Cu2In2HfSnO8 (Imm2); LDA (remark: doubtful: the cell and its end members may not have kept one structure); formation energy referenced to the Imma phases of CuInSnO4 and CuInHfO4 62.25 meV atom⁻¹